Simulation summary

Formula; Symmetry; Case; Theory; Result; measured
CaSc₂TiO₆; R3; -; DFT (r2SCAN); "peak electromechanical coupling k² of the shear thickness mode 2.8 %; thin-film piezo coefficient e31f (max.) 0.79 C m⁻²; maximum piezoelectric energy-harvesting figure of merit (FOM) 3.4 GPa"; -
AgPSe₃; C2/m; -; r2SCAN+rVV10 and r2SCAN; "wavenumber of the most intense infrared band 368 1/cm; IR intensity of the most intense mode 459 km/mol; total integrated IR intensity 1030 km/mol; wavenumber of the highest-lying longitudinal polar phonon 466 1/cm"; -
CsSi(P₂O₇)F; P2₁; at 300 K; DFT (r2SCAN); "lattice component of thermal conductivity (κl) 2.0 W/m-K; isotopically pure lattice thermal conductivity 2.0 W/m-K; lattice thermal conductivity of a polycrystal with 100 nm grains 1.8 W/m-K; phonon thermal diffusivity 1.1 mm²/s; CV per unit volume 1.79 MJ/(m³ K); heat-capacity-weighted mean anharmonic linewidth relative to frequency (%) 1.9"; -
FrCu2Cl3; Cmcm; -; r2SCAN+rVV10; average volume per atom 25 Å³ per atom; -
UP2S7; Fddd; at 600 K; r2SCAN+rVV10; "median group speed of heat-carrying modes in the direction of best heat conduction 2.1 km s⁻¹; median lifetime of phonons carrying heat along the best-conducting direction 16 ps"; -
Ba3Sc2O5S; P4/mmm; electrons; HSE06+SOC; "maximum S²σ/τ at 300 K 4.4 ×10¹⁰ W/(m K² s); maximum S²σ/τ at 600 K 15 ×10¹⁰ W/(m K² s); maximum S²σ/τ at 900 K 26 ×10¹⁰ W/(m K² s)"; -
Ru₂Ge₃; Pbcn; -; DFT (r2SCAN); "ω_max 347 1/cm; highest zone-center longitudinal optical phonon frequency 347 1/cm; phonon band centre 193 1/cm; Debye temperature from the mean phonon frequency 370 K; largest phonon DOS gap 0 1/cm; ZPE 35.9 meV/atom"; Debye temperature 435 K (room-temperature modification, 1.5 to 5 K, calorimetric, heat capacity)
layered LiRhO₂; -; at 300 K; DFT (r2SCAN); "median phonon mean free path for heat conduction 7.8 nm; median group velocity of heat-carrying phonons 3.7 km s⁻¹; median τ of heat-carrying phonons 1.8 ps"; -
scandium(III) selenide (Sc₂Se₃); R-3; -; DFT (r2SCAN); wavenumber of the highest-lying longitudinal polar phonon 313 1/cm; -
LiYGa₄; P-6m2; hole transport; HSE06+SOC; "thermopower at 600 K for a doping level of 1e+18 cm⁻³ -25 μV/K; thermopower at 600 K for a doping level of 1e+19 cm⁻³ -25 μV/K; thermopower at 600 K for a doping level of 1e+20 cm⁻³ -20 μV/K; thermopower at 600 K for a doping level of 1e+21 cm⁻³ 30 μV/K"; -
alpha-magnesium antimonide; -; mobile electrons; HSE06+SOC; "thermopower at 900 K for a doping level of 1e+18 cm⁻³ -224 μV/K; thermopower at 900 K for a doping level of 1e+19 cm⁻³ -386 μV/K; thermopower at 900 K for a doping level of 1e+20 cm⁻³ -250 μV/K; thermopower at 900 K for a doping level of 1e+21 cm⁻³ -96 μV/K"; -
BaPtSbO₆; P312; -; hybrid DFT (HSE06); "electronic part of the relative permittivity (εel) 4.50; refractive index n 2.12; Δn 0.415; normal-incidence reflectance below the band gap 0.129; electronic polarizability 18.1 Å³ per formula unit"; -